DFT results

1. Ga6Pd4Ca (P-6m2): r2SCAN meta-GGA volume 17 A^3/atom
2. Na2IrF6 (P-31m): PBEsol+SOC (remark: doubtful: the moment doesn't fit the electron count, so bands are partly filled on this k-mesh) maximum atom-resolved spin moment 0.202 Bohr magnetons, largest single-atom μ_orb (magnitude) 0.424 Bohr magnetons
3. HgPbBaO2Br2(010) surface (Cm), 4.1 Å thick film: r2SCAN meta-GGA EA 2.5 eV
4. Rb2PdSe2 (Immm): r2SCAN meta-GGA incompressibility 30 GPa
5. Pt2YCa (Amm2): HSE06 hybrid DFT electronic DOS in a window of about ±0.2 eV centered on the Fermi energy 0.345 states/eV per atom, mean Fermi speed 6.457 10⁵ m/s
6. Al6P2AsSb3 (P3m1), Sn dopant on a Sb site (Sn_Sb) (site 1 of 3), 1-in-12 replacement: SOGGA ΔE_sub 0.8 eV
7. AgYCa2(110) surface (P4mm), 12.9 Å thick film: optB88-vdW E_vac − E_F 3.0 eV
8. ScHfAu4 (P4/mmm): DFT (PBEsol) elastic stiffness constant C33 304.7 GPa, elastic stiffness constant C44 73.34 GPa, Poisson's ratio ν_H in the Hill approximation 0.327
9. W5Ti3O16 (P1): SevenNet-0 (machine-learned potential) (remark: doubtful: it relaxed to a cell whose proportions differ from the given one's by over 8%) volume 11 A^3/atom
10. Co3FeSc4(100) surface (I4/mmm), 6.5 Å thick film: HISS E_vac − E_F 4.2 eV
11. Y3GeTe2 (Immm), neutral Y-site vacancy (V_Y) (site 1 of 2), supercell size: 30 atoms: DFT (PBEsol) electronic DOS in a window of about ±0.4 eV centered on the Fermi energy 0.244 states/eV per atom
12. Au7Ni (Fm-3m): DFT-LDA (remark: doubtful: the average over energy may be far from the value at the Fermi level itself, and can even change the other way) electronic DOS in a window of about ±0.4 eV centered on the Fermi energy 0.514 states/eV per atom
13. La2MgSr8Ba (Imm2): DFT (PBEsol) calculated energy band gap 0.0 eV
14. TiTaSi, (100) film, about 11 Å thick (on the ordered crystal's own axes), with Nb for the outermost Ti: HSE06 hybrid DFT calculated energy band gap 0.0 eV
15. SnSrS2(100) surface (Pmn2_1), 8.3 Å thick film: r2SCAN meta-GGA (remark: doubtful: it includes the strain energy of another functional's geometry) surface energy 0.4 J/m^2
16. ZnCdTe2 (P1), Cu dopant on a Zn site (Cu_Zn) (site 1 of 3), 1-in-6 replacement: HSE06 hybrid DFT (remark: doubtful: it includes the strain energy of another functional's geometry) ΔE_sub 1.5 eV
17. Zn3Ni2Hf2(001) surface (C2/m), 11.6 Å thick film: HSE06 hybrid DFT E_vac − E_F 4.0 eV
18. PtY2(001) surface (Pnma), 8.7 Å thick film: r2SCAN+D3(BJ)-ATM (remark: doubtful: it includes the strain energy of another functional's geometry) surface energy 1.2 J/m^2
19. Cu2RbFrTe2 (Cm), Ag dopant on a Cu site (Ag_Cu) (site 1 of 2), 1-in-12 replacement: r2SCAN meta-GGA ΔE_sub 0.1 eV
20. Au2CaSr3P2 (Cm): PET-OMat-S (machine-learned potential) incompressibility 31 GPa
21. In4Rh3(10-11) surface (R-3m), 11.5 Å thick film: DFT (PBEsol) electronic DOS in a window of about ±0.2 eV centered on the Fermi energy 0.627 states/eV per atom
22. CsCl-type AlY(110) surface, 10.1 Å thick film: DFT (PBEsol) surface energy 1.2 J/m^2
23. Sn3Rh2RuU3 (P-6): PBEsol+SOC electronic DOS in a window of about ±0.4 eV centered on the Fermi energy 1.717 states/eV per atom, maximum atom-resolved spin moment 1.565 Bohr magnetons, largest single-atom μ_orb (magnitude) 2.203 Bohr magnetons, URuSn–URhSn mixing energy (P31m endmembers as reference) -10.48 meV atom⁻¹
24. Bi2Sb4S4Te5 (Cm), 2D slab, number of layers: 1: PBEsol+D3 IP 5.1 eV